Calculated properties

We ran r2SCAN + transition-state theory with r2SCAN vibrations on adsorbed atomic Si on Nb/Si-terminated NbSi2(11-20) (C40 structure) (ideal cut, lowest-energy termination) (remark: this method missed its lab check on pure metals' adatoms; this ideal face wouldn't be stable in equilibrium) and found that its log10 D_defect (cm²/s) at 300 °C, ⊥ [001] is -12.4.
We ran r2SCAN + transition-state theory with r2SCAN vibrations on the Cu vacancy (V(Cu)) in AlCu3 (Pmmn) (with the a axis shorter than b) (remark: this method missed its lab check on diffusion in compounds) and found that its log₁₀ of the defect's own diffusivity parallel to c (cm²/s, not multiplied by defect concentration) at 300 °C is -9.7.